crystal  space group  case  theory  remark  result
macedonite (lead titanate)  -  vanadium incorporated on the Pb sublattice  r2SCAN with HSE06 band edges  a further charge may be stable; this method missed its lab check  highest stable charge 3 e; lowest stable charge 0.00 e
Si3N4/Al0.25Ga0.75N system (polar Al0.25Ga0.75N orientations)  -  Al atom (bonded to 4 N at 1.80 to 1.95 Å; 3.7 Å from the defect's centre; 1.4 Å into the Al0.25Ga0.75N from the interface at the N face (000-1) of Al0.25Ga0.75N) at interstitial H (charge -1; 4.6 Å into the Al0.25Ga0.75N from the interface at the N face (000-1) of Al0.25Ga0.75N) in a stack  HSE06 ΔSCF  atoms' shifts narrowly missed their lab check; one small model of the interface; the frozen core made Al's shifts 12% off in test molecules  core-level Al 2p binding-energy shift (relative to the mean line inside the Al0.25Ga0.75N without the defect) -0.61 eV
BaF2(s)  Fm-3m  etch reaction BaF2(s) + H(Me2amd)(g) → BaF(Me2amd)(g) + HF(g) (Me2amd = N,N'-dimethylacetamidinate)  RPBE//r2SCAN+rVV10  only r2SCAN+rVV10 has a lab check's verdict  overall reaction energy per atom removed 3.54 eV
bare W(110) surface  -  C atom (bonded to 2 H and 2 C, and to W of the surface) of intact adsorbed butanal, coverage = 0.88/nm2  r2SCAN ΔSCF on r2SCAN+rVV10 geometries  its lab check passed, but had no case like this  core-level C 1s binding energy (from the Fermi level, calibrated to one measured line) 285.14 eV
fragmentation of adsorbed SiHCl3 into adsorbed SiHCl2 and one chlorine adatom on the Si-terminated (111) face of C54 TiSi2 precovered with iodine at an areal density of 5.9 atoms/nm²  -  supercell area of 1.36 nm²  r2SCAN+rVV10//rev-vdW-DF2  not checked against measurements; the surface itself rearranges; an adsorbed state may be short-lived; the layer has a lower arrangement that the search missed  reaction energy (each species adsorbed separately) 0.34 eV
the reaction CH3CH2OH* → CH3CHOH* + H* on Mo(110) precovered with 2.9 (CH3)3CN per nm²  -  1.75 nm² cell  r2SCAN+rVV10//rev-vdW-DF2  the same calculation in rev-vdW-DF2 missed its lab check on clean surfaces' barriers; any barrier to entering the layer is left out  energy of the transition state relative to the gas-phase reactant -0.01 eV
dimolybdenum carbide (Mo2C)  Pbcn, #60  ζ-Fe2N-type (a < c < b), shear on the (010) plane in the [100] direction, all other stress components relaxed  r2SCAN  -  distance between the Mo-C neighbours that the load stretches most (at 0% shear strain) 2.104 Å; distance between the Mo-C neighbours that the load stretches most (at 1.4% shear strain) 2.114 Å; distance between the Mo-C neighbours that the load stretches most (at 3.5% shear strain) 2.131 Å; distance between the Mo-C neighbours that the load stretches most (at 7% shear strain) 2.163 Å; distance between the Mo-C neighbours that the load stretches most (at 10.5% shear strain) 2.198 Å; distance between the Mo-C neighbours that the load stretches most (at 14% shear strain) 2.236 Å
Al2SiO5-on-GaN heterostructure with (0001) substrate orientation  -  N atom (bonded to 4 Ga at 1.90 to 2.00 Å; 2.3 Å from the defect's centre; 6.2 Å into the GaN from the interface at the N face (000-1) of GaN) at interstitial H (charge -1; 4.9 Å into the GaN from the interface at the N face (000-1) of GaN) in a stack  HSE06 ΔSCF  atoms' shifts narrowly missed their lab check; one small model of the interface  core-level N 1s binding-energy shift (relative to the same atom without the defect) -0.62 eV
monoclinic gallium oxide  -  Hf_Ga–N_O pair, charge 0, on the O site with 4 Ga at 1.87 to 2.07 Å and the Ga site with 6 O at 1.94 to 2.07 Å, atom: Hf with 5 O at 2.01 to 2.19 Å and 1 N at 2.10 Å, part of the defect  HSE06 ΔSCF on r2SCAN geometries  such values missed their lab check, which had only other elements; the frozen core may make Hf's shifts 10 to 20% too large  core-level Hf 4f binding-energy shift (relative to Hf on Ga's site at charge +1) -0.86 eV
vanadium nitride (VN)  P-6m2, #187  diffusion of interstitial Pt  r2SCAN  -  Bader charge of Pt (at the transition state) -0.17 e; magnetic moment of Pt (at the transition state) 0 μB; relaxation volume (at the transition state) 27.2 Å³; shortest Pt-N distance (at the transition state) 1.83 Å; shortest Pt-V distance (at the transition state) 2.11 Å
pristine Ir(111)  -  band of the bend of CH bonded to two C and Ir (mixed with the C-C stretch of CH bonded to two C and Ir; skeletal bend at CH bonded to two C and Ir; the 5th highest in wavenumber of 6 such; one mode per cell) at the reacting site after the step Pt(MeCp)Me3 → Pt(MeCp)Me2* + Me*, 1.0 nm² surface cell  r2SCAN+rVV10  other bonds also changed, which the equation doesn't show; the product may have lower forms  share of the named motion in the band 42 %
MoI4 adsorbed on Si-terminated tetragonal MoSi2(112) precovered with 7.3 H per nm²  -  1.24 nm² cell  optB88-vdW//rev-vdW-DF2  the same calculation in rev-vdW-DF2 missed its lab check on clean surfaces; the surface itself rearranges; the layer rearranges into a higher form than its reference, and a lower one may exist; it may split as it lands; an adsorbed state may be short-lived  change in adsorption energy from the clean surface (positive if weaker) 1.43 eV
α-cristobalite SiO2(101) with 4.9 single silanols per nm²  -  band of the rock of CH3 bonded to Si (mixed with the antisymmetric Si-C stretch of CH3 bonded to Si; the 3rd highest in wavenumber of 3 such; one mode per cell) at the reacting site after the step O-H* + SiMe3(OMe) → O-SiMe2(OMe)* + CH4, 1.6 nm² cell  PBEsol  such values missed their lab check in r2SCAN+rVV10; the product may have lower forms; less sure, as it couples to atoms that were held  harmonic wavenumber 666 cm-1
substitutional Br at a top-layer Si site of the Si/Ti-terminated TiSi(210) surface  -  setting with a > c > b, off-site relaxation of Br  rev-vdW-DF2  this method missed its lab check on pure metals  substitution energy (Br taken from gaseous HBr minus ½ H2, Si returned to solid Si) -0.60 eV; segregation energy (from the like site 5.0 Å deep, negative if this site is favored) -3.47 eV
thermal ALD of CuAl2 on Al/Cu-terminated θ-CuAl2(101) from [CuI]3, then AlCl3, then H2  -  doses: 10 Pa for 2 s then 100 Pa for 10 s then 100 Pa for 10 s, with 5 s purges  a mean-field microkinetic model on RPBE//rev-vdW-DF2 (worse than guessing on published processes)  this model missed its lab check; growth may be false or begin too cold, as the functionals may put it too far downhill; growth from the precursor alone may be false; saturation is unsure, as dense layers rebuild the surface; no growth of CuAl2  net Al growth per cycle (100 °C) 0.00 atoms/nm²; net Cu growth per cycle (100 °C) 0.00 atoms/nm²; net Al growth per cycle (200 °C) 0.00 atoms/nm²; net Cu growth per cycle (200 °C) 0.071 atoms/nm²
alpha-alumina  R-3c, #167  Zr_Al–H_i pair, charge state -1, total spin 1/2, approximate point group C1  PBEsol on HSE06 geometries  -  net spin on all the Al atoms 0.06 electrons; net spin on all the H atoms 0.06 electrons; net spin on all the O atoms 0.28 electrons; net spin on all the Zr atoms 0.61 electrons
atomic I adsorbed on Ru/Si-terminated CsCl-type RuSi(110) precovered with 14.4 Si per nm²  -  supercell area of 0.97 nm²  rev-vdW-DF2  this method missed its lab check on clean surfaces; the surface itself rearranges  adsorption energy (negative if bound) -2.41 eV; change in adsorption energy from the clean surface (positive if weaker) 0.32 eV
bare Ta(110)  -  Ru atom (in C14H17Ru; bonded to 7 C, and to 3 Ta of the surface) of reacted Ru(EtCp)2 (split into C14H17Ru (on Ta) and H (on Ta)), coverage 0.81 per nm²  PBEsol ΔSCF on r2SCAN+rVV10 geometries  not checked against measurements; other products may be lower; less sure for a transition metal in a compound  core-level Ru 3d5/2 binding-energy shift (relative to Ru bonded to 10 C in gaseous Ru(EtCp)2, after adding the adsorbate-free surface's work function) -0.90 eV
monolayer of WS2  -  one impact of a neutral 5 eV Cl atom, incident along the normal, on a line that passes 0.49 Å from S at the top and 1.42 Å from W 1.6 Å below the top, slab at 0 K  PBEsol molecular dynamics  not checked against measurements; one trajectory, not a mean  number of the slab's bonds left broken 0.00
otherwise clean InAs(110)  -  reaction CH3* + H* → CH4(g) (recombinative desorption) at two bonded surface atoms (In-CH3 and As-H), 1.57 nm² cell  r2SCAN+rVV10  this method missed its lab check on barriers  activation barrier 1.50 eV; reverse barrier (from the adsorbed products) 2.15 eV
dissociation of adsorbed HCHO into adsorbed CH2 and O on the Ru(0001) surface precovered with 1.9 MeCp ligands per nm²  -  supercell area of 1.59 nm²  harmonic transition-state theory on r2SCAN+rVV10//rev-vdW-DF2  the same calculation in rev-vdW-DF2 missed its lab check on clean surfaces' barriers; any barrier to entering the layer is left out  log10 of the reaction probability per collision from the gas (300 °C, if the layer doesn't block it) 0.0
an extra Rh atom in amorphous SiOₓ with x = 1.75  -  mean over cells' lowest sites  r2SCAN  not checked against measurements; the glass is a bond-switching model  transition level above valence band (+1/0) 2.15 eV; transition level above valence band (0/-1) 2.77 eV
α-In2Se3-type AlGaTe3 monolayer ordered Te-Al-Te-Ga-Te upward  -  the polar form is the one with its fourfold metal below, lowest form kept from a search in a 1×1 cell, on the polar form's lattice, space group Cm  r2SCAN+rVV10  not checked against measurements; the gap closes away from the polar form, so it's sensitive to the k-mesh; the polar form is unstable; only roughly relaxed, and may have returned to the polar or another known form  energy relative to the polar form -282.00 meV per 5-atom cell
F-terminated m-HfO2(-111) (18.3 F nm⁻²)  -  reaction Hf* + 4 F* + Sn(acac)2(g) → Hf vacancy + HfF3(acac)(g) + SnF(acac)(g) at a top Hf atom (originally bonded to 6 F; already out on the surface, 6.3 Å from its lattice site), reconstructed surface, 1.31 nm² cell  r2SCAN+rVV10  this method missed its lab check on which materials etch; the surface has many rebuilt forms, and lower ones may exist; the surface is metastable, as it has a lower form  overall reaction energy per atom removed 2.07 eV